DFT-r2SCAN run on rhombohedral AlLaO3, Si_i migration, path: the lowest for long-range travel, charge 0 (remark: rough, as the host's stress is far from linear; depends on the cell's size; a rival form or path lies close; it may have changed its form; not checked against measurements) finished: migration barrier at +2% biaxial strain in the (001) plane = 0.700 eV, migration barrier at +1% strain under uniaxial stress along [100] in the most favourable orientation = 1.330 eV